Computed values

TaVW2 (space group Pmmm) was studied in PET-MAD-S 1.6 (machine-learned potential), where its lowest zone-centre optic mode frequency (negative when imaginary) equals 134.7 cm-1. Within GGA-PBEsol, LaLi2 (space group P6/mmm) is found to have a lowest zone-centre optic mode frequency (negative when imaginary) of 132.3 cm-1. In3Ga3As5Sb (space group Pm) was studied in SevenNet-0 (machine-learned potential), where its lowest zone-centre optic mode frequency (negative when imaginary) equals 42.25 cm-1. Within GGA-PBE, AlCu (space group P-6m2) (-1% uniaxial strain along [1-100]) is found to have a lowest zone-centre optic mode frequency (negative when imaginary) of 169.9 cm-1.